First-principles data

crystal, case, method, remark, charge state stable throughout the band gap of amorphous InGa3Zn2O8 [e]
"missing O atom with 2 H atoms added, near the boundary of amorphous HfO2 on amorphous InGa3Zn2O8", "in the amorphous HfO2, 1.0 Å away from interface 1", r2SCAN, one site in one model; shallow levels aren't counted; the passivant doesn't stay bonded at the defect; includes a wider rearrangement of the stack, 4